Computed values

We ran r2SCAN meta-GGA on Pd4Pt4Ag in I4/mmm, No. 139 and found that its resistivity times mean free path along worst axis is 7.16 ×10⁻¹⁶ Ω m².
We ran r2SCAN meta-GGA on LaAg6Sn6 in Immm and found that its interband ε2 (3 eV) is 14 and its interband ε2 (5 eV) is 4.3.
We ran r2SCAN+SOC on Cs2Ag3Br5 in C2/m, No. 12 and found that its valence spin splitting is 0.00 meV, its valence spin splitting coefficient α is 0.00 eV Å, its conduction spin splitting is 0.00 meV and its conduction spin splitting coefficient α is 0.00 eV Å.
When K3PrY2Te6 in C2/m is calculated with r2SCAN+rVV10, the nearest neighbours (Y–Te) is 3.10 Å, the nearest neighbours (Pr–Te) is 3.19 Å and the nearest neighbours (K–Te) is 3.44 Å.